Calculations on the (100) surface of CoCdAs (P4/nmm) (6.0 Å film) with GGA-PBE yield a net spin moment of 0.00 Bohr magnetons per atom.
Calculations on CoBr3 (P6_3/mcm) with HSE yield a theoretical energy gap of 2.15 eV.
With vdW-DF-cx, we obtain for Al incorporated on the Si sublattice (Al_Si) (site 1 of 3) in Ge4Si3C (R3m) (1/12 substitution) an electronic DOS in a window of about ±0.4 eV centered on the Fermi energy of 0.114 states/eV per atom.
Calculations on the (101) surface of CuO (P4_2/mmc) (12.6 Å slab) with GGA-PBE yield an E_surf of 0.79 J m⁻².